First-principles data

- Sr3Cl2F4 [I4/mmm]: r2SCAN+rVV10 shear modulus μ 33 GPa, Young's modulus (Y) 84 GPa
- UHf3C4 [Pm-3m], (100) surface: r2SCAN surface energy per unit area 1.5 J/m²